Simulation summary

La3Ru2Ga4 [C2/m], 99Ru Mössbauer spectroscopy by r2SCAN => Ru IS vs. Ru metal -0.31 mm/s, Ru quadrupole coupling constant -0.44 mm/s, electric field gradient Vzz at Ru -5.65 ×10²¹ V/m², asymmetry parameter η of the Ru EFG tensor 0.57